Relaxed structures from a DFT study of SiH2F2 adsorbed on Si/Ti-terminated Ti5Si3(0001)

They can include metastable forms and reference structures, such as a clean host or a free molecule. Learned potentials proposed many of the starting structures, and made any amorphous part.

A slab (F2H2Si37Ti54, net moment 2.4 μB), relaxed in rev-vdW-DF2 with the first 48 atoms held:
95
Lattice="12.894 0 0 -6.447 11.1665 0 0 0 25" pbc="T T F"
Si 6.447 0.807 6
Si 2.525 1.458 6
Si 10.369 1.458 6
Ti 0 1.858 6
Ti 4.838 2.793 6
Ti 8.056 2.793 6
Si 0 4.529 6
Si 3.922 5.18 6
Si 8.972 5.18 6
Ti 6.447 5.58 6
Ti -1.609 6.515 6
Ti 1.609 6.515 6
Si 6.447 8.251 6
Si -2.525 8.902 6
Si 2.525 8.902 6
Ti 0 9.303 6
Ti -4.838 10.237 6
Ti 4.838 10.237 6
Ti 4.298 0 7.276
Ti 8.596 0 7.276
Ti -2.149 3.722 7.276
Ti 2.149 3.722 7.276
Ti -4.298 7.444 7.276
Ti 4.298 7.444 7.276
Ti 1.609 0.929 8.552
Ti 11.285 0.929 8.552
Ti 6.447 1.864 8.552
Si 3.922 2.264 8.552
Si 8.972 2.264 8.552
Si 0 2.915 8.552
Ti 4.838 4.651 8.552
Ti 8.056 4.651 8.552
Ti 0 5.586 8.552
Si -2.525 5.987 8.552
Si 2.525 5.987 8.552
Si 6.447 6.637 8.552
Ti -1.609 8.373 8.552
Ti 1.609 8.373 8.552
Ti 6.447 9.308 8.552
Si -3.922 9.709 8.552
Si 3.922 9.709 8.552
Si 0 10.36 8.552
Ti 4.298 0 9.829
Ti 8.596 0 9.829
Ti -2.149 3.722 9.829
Ti 2.149 3.722 9.829
Ti -4.298 7.444 9.829
Ti 4.298 7.444 9.829
Ti -1.595 6.524 11.035
Ti 1.572 6.542 11.033
Ti 0.004 9.257 11.034
Si 6.448 0.752 11.123
Si 2.546 1.47 11.081
Si 10.344 1.476 11.089
Ti -0.001 1.827 11.082
Ti 4.864 2.808 11.089
Ti 8.026 2.804 11.081
Si 0 4.496 11.101
Si 3.874 5.209 11.124
Si 9.001 5.197 11.111
Ti 6.441 5.549 11.083
Si 6.45 8.221 11.088
Si -2.554 8.919 11.102
Ti -4.866 10.253 11.08
Ti 4.872 10.258 11.082
Si 2.556 8.92 11.152
Ti 4.259 0.014 12.527
Ti 8.632 0.009 12.544
Ti -2.139 3.706 12.541
Ti 2.14 3.681 12.527
Ti 4.325 7.471 12.544
Ti 8.584 7.46 12.541
Ti 1.622 0.937 13.471
Ti 11.269 0.958 13.477
Ti 6.45 1.865 13.482
Ti 8.051 4.648 13.471
Ti 4.839 4.654 13.484
Ti -0.002 5.677 13.497
Si 2.537 5.972 13.549
Ti -1.534 8.328 13.497
Ti 6.464 9.28 13.477
Si -0.008 10.377 13.55
Si -2.538 5.98 13.631
Ti 1.621 8.381 13.65
Si 3.958 2.285 13.698
Si 8.942 2.29 13.686
Si 0.002 2.89 13.691
Si 6.454 6.598 13.69
Si -3.942 9.723 13.688
Si 3.978 9.741 13.679
H 0.266 5.745 15.329
H -1.339 8.526 15.329
Si -0.288 7.279 15.441
F 1.186 8.13 15.742
F -0.73 7.023 16.972

A slab (F2H2Si37Ti54, net moment 3 μB), relaxed in rev-vdW-DF2 with the first 48 atoms held:
95
Lattice="12.894 0 0 -6.447 11.1665 0 0 0 25" pbc="T T F"
Si 6.447 0.807 6
Si 2.525 1.458 6
Si 10.369 1.458 6
Ti 0 1.858 6
Ti 4.838 2.793 6
Ti 8.056 2.793 6
Si 0 4.529 6
Si 3.922 5.18 6
Si 8.972 5.18 6
Ti 6.447 5.58 6
Ti -1.609 6.515 6
Ti 1.609 6.515 6
Si 6.447 8.251 6
Si -2.525 8.902 6
Si 2.525 8.902 6
Ti 0 9.303 6
Ti -4.838 10.237 6
Ti 4.838 10.237 6
Ti 4.298 0 7.276
Ti 8.596 0 7.276
Ti -2.149 3.722 7.276
Ti 2.149 3.722 7.276
Ti -4.298 7.444 7.276
Ti 4.298 7.444 7.276
Ti 1.609 0.929 8.552
Ti 11.285 0.929 8.552
Ti 6.447 1.864 8.552
Si 3.922 2.264 8.552
Si 8.972 2.264 8.552
Si 0 2.915 8.552
Ti 4.838 4.651 8.552
Ti 8.056 4.651 8.552
Ti 0 5.586 8.552
Si -2.525 5.987 8.552
Si 2.525 5.987 8.552
Si 6.447 6.637 8.552
Ti -1.609 8.373 8.552
Ti 1.609 8.373 8.552
Ti 6.447 9.308 8.552
Si -3.922 9.709 8.552
Si 3.922 9.709 8.552
Si 0 10.36 8.552
Ti 4.298 0 9.829
Ti 8.596 0 9.829
Ti -2.149 3.722 9.829
Ti 2.149 3.722 9.829
Ti -4.298 7.444 9.829
Ti 4.298 7.444 9.829
Ti -0.006 1.825 11.022
Ti -4.857 10.241 11.043
Ti 4.887 10.266 11.041
Si 6.444 0.779 11.084
Si 2.551 1.474 11.099
Ti 4.864 2.807 11.079
Ti 8.023 2.811 11.08
Si -0.002 4.477 11.122
Si 3.901 5.19 11.074
Si 8.997 5.194 11.084
Ti 6.448 5.539 11.071
Ti -1.58 6.527 11.083
Ti 1.584 6.532 11.091
Si 6.447 8.211 11.143
Si -2.555 8.919 11.112
Si 2.577 8.934 11.129
Ti 0.007 9.271 11.083
Si 10.339 1.476 11.152
Ti 4.318 0.02 12.532
Ti 8.559 0.032 12.537
Ti 2.191 3.741 12.521
Ti 10.707 3.732 12.544
Ti 4.296 7.391 12.529
Ti 8.598 7.416 12.544
Ti 1.504 0.86 13.479
Ti 6.427 1.841 13.476
Si 0.009 2.932 13.538
Ti 4.819 4.643 13.466
Ti 8.079 4.667 13.475
Ti -0.003 5.584 13.481
Ti -1.603 8.365 13.473
Ti 1.609 8.372 13.489
Si 3.901 9.7 13.507
Ti 11.288 0.925 13.645
Ti 6.449 9.333 13.608
Si -3.9 9.704 13.609
Si 3.93 2.269 13.688
Si 8.922 2.288 13.68
Si -2.489 6.007 13.699
Si 2.484 6.002 13.71
Si 6.445 6.583 13.652
Si -0.008 10.317 13.695
H 1.411 1.272 15.247
Si -6.087 11.154 15.548
F 6.232 9.44 15.643
F 11.71 0.739 15.768
H -5.62 11.072 16.957
